DFT (r2SCAN) predicts that an In atom (bonded to 5 O; 3.76 Å from the defect) at an O vacancy holding one H (charge -1; as H on metal; the missing O was bonded to 2 In and 1 Ga; nearest metals Ga at 1.9 Å, In at 2.0 Å, In at 3.1 Å, Zn at 3.1 Å and In at 3.8 Å) in low-density non-crystalline InGaZnO4 (mass density 4.75 g/cm³) (remark: not checked against measurements; a learned potential made the glass; it may ionize in a larger cell; metals trap two of the electrons, and in HSE06 such forms are almost never as stable as charge +1; without the cell's charged background, about 0.2 eV higher per unit of positive charge; with the core hole its sign may differ) has a ΔE_B(In 1s, initial state) with respect to the pristine-film In average of 0.06 eV and an initial-state In 1s core-level shift (CLS) from the same atom's binding energy in the pristine structure of 0.14 eV.